First-principles data

| Crystal | Case | Theory | Remark | Result |
|---|---|---|---|---|
| clean Cu(110) surface | reaction [C6H5N]H* + Hf(NMe2)4 → [C6H5N]Hf(NMe2)3* + HNMe2 (Hf(NMe2)4 = tetrakis(dimethylamido)hafnium) at a full inhibitor layer of aniline (bound by aniline → C6H6N* + ½ H2; 3.7 per nm²), supercell area 1.08 nm², p_gas = 10 Pa | transition-state theory on r2SCAN+rVV10 | not checked against measurements; a lower path may exist; an unconfirmed saddle; with estimated vibrations | log10 of the first-order pre-exponential factor for reaction of the adsorbed species in s⁻¹ at 250 °C 9.9; decadic logarithm of the rate coefficient in s⁻¹ for reaction out of the adsorbed state at 250 °C -8.4 |
| amorphous HfO2 surface with an OH density of 6.7 nm⁻² | reaction Ge2H6 → GeH3* + GeH3*, supercell area 1.19 nm², p_gas = 10 Pa | transition-state theory on r2SCAN+rVV10 | this method missed its lab check on sticking probabilities; a lower path may exist; one patch of a glass that a learned potential made; with estimated vibrations | log10 of the first-order pre-exponential factor for reaction of the adsorbed species in s⁻¹ at 250 °C 11.6; decadic logarithm of the rate coefficient in s⁻¹ for reaction out of the adsorbed state at 250 °C 1.0 |
| amorphous SiO2 with 4.1 OH per nm² | reaction [C8H17O3P]H* + MoCl5 → [C8H17O3P]MoCl4* + HCl at a full inhibitor layer of octylphosphonic acid (bound by OctPO3H2 + OH* → PC8H18O3* + H2O; 4.1 per nm²), less one molecule per cell,, 1.45 nm² cell, gas at 10 Pa | transition-state theory on r2SCAN+rVV10 | not checked against measurements; from a constrained structure, not a true saddle; one patch of a glass that a learned potential made; the products lie above the transition state; the reference layer relaxed to a lower form; the slab has a lower form; with estimated vibrations | log10 of the first-order pre-exponential factor for reaction of the adsorbed species in s⁻¹ at 400 °C 11.8; decadic logarithm of the rate coefficient in s⁻¹ for reaction out of the adsorbed state at 400 °C 3.4 |
| clean W(110) surface | reaction [C4H9S]* + Hf(OiPr)4 → OiPr* + [C4H9S]Hf(OiPr)3 (Hf(OiPr)4 = tetraisopropoxohafnium) at a full inhibitor layer of butanethiol (bound by BuSH → C4H9S* + ½ H2; 6.1 per nm²), supercell area 1.48 nm², p_gas = 10 Pa | transition-state theory on r2SCAN+rVV10 | not checked against measurements; a surface atom is drawn up, over an unknown barrier; an inhibitor lifts off the surface, over an unknown barrier; from a constrained structure, not a true saddle; with estimated vibrations | log10 of the first-order pre-exponential factor for reaction of the adsorbed species in s⁻¹ at 250 °C 10.3; decadic logarithm of the rate coefficient in s⁻¹ for reaction out of the adsorbed state at 250 °C -82.6 |
| NiSi(010) (bare, space group Pnma, shortest axis b) | reaction [C6H5N]H* + Ru(EtCp)2 → [C6H5N]Ru(EtCp)* + EtCpH (Ru(EtCp)2 = bis(ethylcyclopentadienyl)ruthenium) at a full inhibitor layer of aniline (bound by aniline → C6H6N* + H*; 2.7 per nm²), supercell area 1.13 nm², p_gas = 10 Pa | transition-state theory on r2SCAN+rVV10 | not checked against measurements; from a constrained structure, not a true saddle; other bonds change too; the slab has a lower form; with estimated vibrations | log10 of the first-order pre-exponential factor for reaction of the adsorbed species in s⁻¹ at 250 °C 13.0; decadic logarithm of the rate coefficient in s⁻¹ for reaction out of the adsorbed state at 250 °C -23.3 |
| amorphous WO3 with 4.1 OH/nm² (model of the native oxide on W) | reaction Mo(NMe2)4 → Mo(NMe2)3* + NMe2* (Mo(NMe2)4 = tetrakis(dimethylamido)molybdenum), supercell area 1.46 nm², p_gas = 10 Pa | transition-state theory on r2SCAN+rVV10 | this method missed its lab check on sticking probabilities; from a constrained structure, not a true saddle; its electronic state is in doubt; one patch of a glass that a learned potential made; with estimated vibrations | log10 of the first-order pre-exponential factor for reaction of the adsorbed species in s⁻¹ at 250 °C 14.3; decadic logarithm of the rate coefficient in s⁻¹ for reaction out of the adsorbed state at 250 °C 9.9 |
| AlN(0001), with NH2 on three in four of the top Al atoms and NH3 on the rest, carrying the product of RuCpEt(CO)2 → Ru(C5H5)Et(CO)* + CO | reaction Ru(C5H5)Et(CO)* + H2 → Ru(C5H5)Et(CO)(H2) (which leaves the surface, with the co-reactant's H-H bond parted), supercell area 1.00 nm², p_gas = 10 Pa | transition-state theory on r2SCAN+rVV10 | not checked against measurements; the polar slab has an unscreened field; the precursor's own reaction is doubtful | log10 of the first-order pre-exponential factor for reaction of the adsorbed species in s⁻¹ at 250 °C 12.4; decadic logarithm of the rate coefficient in s⁻¹ for reaction out of the adsorbed state at 250 °C 6.0 |
| bare Ru(0001) | reaction CoCp(CO)2 → C7H4CoO2* + H* (by C-H scission; CoCp(CO)2 = dicarbonyl(cyclopentadienyl)cobalt) at a full inhibitor layer of acetic acid (bound by AcOH → C2H3O2* + ½ H2; 7.6 per nm²), less one molecule per cell,, 1.57 nm² cell, gas at 10 Pa | transition-state theory on r2SCAN+rVV10 | not checked against measurements; the inhibitors move aside, over an unknown barrier; with estimated vibrations | log10 of the first-order pre-exponential factor for reaction of the adsorbed species in s⁻¹ at 250 °C 11.6 |
| clean Mo(110) surface | reaction MoO2Cl2 → MoO2Cl* + Cl* at a full inhibitor layer of butyltrihydroxysilane (bound by Si(nBu)(OH)3 → SiC4H11O3* + ½ H2; 5.2 per nm²), supercell area 1.54 nm², p_gas = 10 Pa | transition-state theory on r2SCAN+rVV10 | not checked against measurements; from a constrained structure, not a true saddle; the adsorbed precursor is ionized, so this holds only at about one per cell; the inhibitors move aside, over an unknown barrier; the reference layer relaxed to a lower form; the top may be a constrained point on the way into the layer; with estimated vibrations | log10 of the first-order pre-exponential factor for reaction of the adsorbed species in s⁻¹ at 400 °C 11.5; decadic logarithm of the rate coefficient in s⁻¹ for reaction out of the adsorbed state at 400 °C -5.7 |
| amorphous Si3N4 with surface densities of 4.3 NH2 and 4.3 NH per nm² | reaction NH2* + OctPO3H2 → C8H18O3P* + NH3 (OctPO3H2 = octylphosphonic acid), supercell area 2.33 nm², p_gas = 10 Pa | transition-state theory on r2SCAN+rVV10 | this method missed its lab check on sticking probabilities; its edge-sharing tetrahedra may be unusually reactive; one patch of a glass that a learned potential made; the slab has a lower form | log10 of the first-order pre-exponential factor for reaction of the adsorbed species in s⁻¹ at 250 °C 11.7; decadic logarithm of the rate coefficient in s⁻¹ for reaction out of the adsorbed state at 250 °C 4.7; decadic logarithm of the reaction probability per incident molecule at 250 °C -0.1 |
| bare cubic TaN(100), distorted | reaction Ru(EtCp)(dmpd) → Ru(EtCp)* + dmpd* (Ru(EtCp)(dmpd) = (2,4-dimethylpentadienyl)(ethylcyclopentadienyl)ruthenium), supercell area 1.54 nm², p_gas = 10 Pa | transition-state theory on r2SCAN+rVV10 | this method missed its lab check on sticking probabilities; a higher saddle may lie on the way; a structure isn't fully relaxed; an unconfirmed saddle; crowded by its periodic images; its electronic state is in doubt; the adsorbed molecule has a nearly broken bond; the ideal slab's distortion is peculiar to this cell; with estimated vibrations | log10 of the first-order pre-exponential factor for reaction of the adsorbed species in s⁻¹ at 250 °C 13.4; decadic logarithm of the rate coefficient in s⁻¹ for reaction out of the adsorbed state at 250 °C -4.4 |
| Si0.5Ge0.5(100)-(2×1), with one H on each dimer atom | reaction Si-H* + B2H6 → Si-B2H5* + H2, 1.22 nm² cell, gas at 10 Pa | transition-state theory on r2SCAN+rVV10 | this method missed its lab check on sticking probabilities; an approximate top, which may be no true saddle; one random arrangement of the alloy; with estimated vibrations | log10 of the first-order pre-exponential factor for reaction of the adsorbed species in s⁻¹ at 250 °C 12.1; decadic logarithm of the rate coefficient in s⁻¹ for reaction out of the adsorbed state at 250 °C -2.9 |
| bare TiN(100) | reaction [C7H8N]* + MoO2Cl2 → Cl* + [C7H8N]MoO2Cl at a full inhibitor layer of p-toluidine (bound by toluidine → C7H8N* + ½ H2; 5.6 per nm²), less one molecule per cell,, 1.78 nm² cell, gas at 10 Pa | transition-state theory on r2SCAN+rVV10 | not checked against measurements; from a constrained structure, not a true saddle; the top may be a constrained point on the way into the layer; with estimated vibrations | log10 of the first-order pre-exponential factor for reaction of the adsorbed species in s⁻¹ at 400 °C 10.9; decadic logarithm of the rate coefficient in s⁻¹ for reaction out of the adsorbed state at 400 °C -3.5 |
| wurtzite ZnO(0001) surface hydroxylated with 5.6 OH/nm² at bridging sites | reaction O-H* + Ru(EtCp)2 → O-Ru(EtCp)* + EtCpH (Ru(EtCp)2 = bis(ethylcyclopentadienyl)ruthenium) at a full inhibitor layer of aniline (bound by aniline + OH* → C6H6N* + H2O; 4.9 per nm²), supercell area 1.44 nm², p_gas = 10 Pa | transition-state theory on r2SCAN+rVV10 | not checked against measurements; from a constrained structure, not a true saddle; the polar slab has an unscreened field; with estimated vibrations | log10 of the first-order pre-exponential factor for reaction of the adsorbed species in s⁻¹ at 250 °C 12.9; decadic logarithm of the rate coefficient in s⁻¹ for reaction out of the adsorbed state at 250 °C -80.8 |
| Mo native oxide, modeled as a-MoO3 with 4.1 OH/nm² | reaction Ru(tmm)(CO)3 → Ru(tmm)(CO)2* + CO (Ru(tmm)(CO)3 = tricarbonyl(trimethylenemethane)ruthenium) at a full inhibitor layer of (dimethylamino)trimethylsilane (bound by SiMe3(NMe2) + H* → SiC3H9* + C2H7N; 2.7 per nm²), less one molecule per cell,, supercell area 1.46 nm², p_gas = 10 Pa | transition-state theory on r2SCAN+rVV10 | not checked against measurements; a structure isn't fully relaxed; from a constrained structure, not a true saddle; one patch of a glass that a learned potential made; with estimated vibrations | log10 of the first-order pre-exponential factor for reaction of the adsorbed species in s⁻¹ at 250 °C 14.0 |
| 2×1 reconstruction of Si(100) with one NH2 and one H coadsorbed on each dimer and NH2 at the same end of every dimer in a row | reaction Si-H* + Hf(MeCp)2Me(OMe) → Si-Hf(MeCp)2(OMe)* + CH4 (Hf(MeCp)2Me(OMe) = methoxo(methyl)bis(methylcyclopentadienyl)hafnium), supercell area 1.18 nm², p_gas = 10 Pa | transition-state theory on r2SCAN+rVV10 | this method missed its lab check on sticking probabilities; crowded by its periodic images; with estimated vibrations | log10 of the first-order pre-exponential factor for reaction of the adsorbed species in s⁻¹ at 250 °C 11.5; decadic logarithm of the rate coefficient in s⁻¹ for reaction out of the adsorbed state at 250 °C -2.9 |